Calculations on a Ga atom (bonded to 4 O; 3.57 Å from the defect) at an O vacancy holding one H (charge -1; as H on metal; the missing O was bonded to 2 In and 1 Zn; nearest metals In at 1.9 Å, Zn at 2.2 Å, In at 2.2 Å, Ga at 3.3 Å and Ga at 3.6 Å) in amorphous-phase InGaZnO₄ with r2SCAN (remark: such values missed their lab check; a learned potential made the glass; it may ionize in a larger cell; metals trap two of the electrons, and in HSE06 such forms are almost never as stable as charge +1; includes a lasting rearrangement of the glass) yield a gallium-71 quadrupolar coupling C_Q of 19.3 MHz and an asymmetry ηQ of the quadrupole coupling tensor of 0.56.